Q: What does MACE-MPA-0 (machine-learned potential) give for the Pb_In defect (4-fold site) in tetragonal indium(II) telluride (1 in 16)?
A: The ΔE_sub is 0.6 eV.

Q: What does PET-OMat-S+D3(BJ) (machine-learned potential) give for the Mg_Zn defect in wurtzite zinc telluride (P6₃mc, no. 186) (under +0.8% of biaxial strain in the (0001) plane, 1 in 18)?
A: The ΔE_sub is -0.8 eV.

Task: estimate the PET-OMat-S (machine-learned potential) result for the In_Si defect in ordered Si₀.₅Ge₀.₅ (P3m1, no. 156) (1 in 18).
Answer: ΔE_sub 0.8 eV

Task: estimate the DFT-r2SCAN result for the Bi_Sn defect in SnPb₂Se₃ (P3̄m1, no. 164) (1 in 4) (remark: doubtful: it includes the strain energy of another functional's geometry).
Answer: ΔE_sub 0.7 eV

Task: estimate the DFT (LDA) result for the In_Si defect (next to 3 C) in GeSi₃C₃Sn (P3m1, no. 156) (1 in 12) (remark: doubtful: it includes the strain energy of another functional's geometry).
Answer: ΔE_sub 0.0 eV

Q: What does PBE+D3(BJ) give for the As_S defect (site 1 of 4) in MoNbS₄ (Cm, no. 8) (1 in 24)?
A: The ΔE_sub is 1.9 eV.

Task: estimate the r²SCAN+rVV10 result for P substituting for Te in SnSiTe (P4/nmm) (1 in 8).
Answer: ΔE_sub 0.9 eV

Task: estimate the DFT-r2SCAN result for the Zn_Al defect in Al₂GaInN₄ (P4̄2m, no. 111) (1 in 8).
Answer: ΔE_sub 4.4 eV

Q: What does DFT-PBE give for Ga substituting for Sn (site 1 of 2) in Sn2Si3Ge5 (Cm) (1 in 6) (remark: doubtful)?
A: The ΔE_sub is -0.3 eV.

Q: What does DFT-PBEsol give for the S_F defect in α-calcium difluoride (1 in 16) (remark: doubtful: the cells may differ in a second way, such as a distortion that only some of them made, so their differences needn't come from the stated change)?
A: The ΔE_sub is 7.4 eV.

Task: estimate the SevenNet-l3i5 (machine-learned potential) result for the B_Si defect (site 2 of 3) in TiSiC₂ (P3m1, no. 156) (1 in 9).
Answer: ΔE_sub 2.2 eV

Task: estimate the PET-OMat-S (machine-learned potential) result for the Mg_Ga defect in GaIn₂P₃ (I4̄m2, no. 119) (under -1% of biaxial strain in the (001) plane (on the ordered crystal's own axes), 1 in 5).
Answer: ΔE_sub 0.1 eV

Task: estimate the DFT-r2SCAN result for the P_Ge defect in ordered Sn₀.₅Ge₀.₅ (P6₃mc, no. 186) (1 in 18) (remark: doubtful).
Answer: ΔE_sub 0.4 eV

Task: estimate the r²SCAN+rVV10 result for the I_S defect in 2H-tin(IV) sulfide (P3̄m1, no. 164) (under +1.6% of biaxial strain in the (0001) plane, 1 in 18).
Answer: ΔE_sub 0.7 eV

Q: What does PET-MAD-S 1.6 (machine-learned potential) give for the Na_Ca defect in HgCaGeSb₂ (P6̄m2, no. 187) (1 in 6)?
A: The ΔE_sub is 1.1 eV.

Q: What does DFT-PBE give for Te substituting for S (8-fold site) in RbCu4S3 (P4/mmm) (1 in 12) (remark: doubtful: it includes the strain energy of another functional's geometry)?
A: The ΔE_sub is 0.8 eV.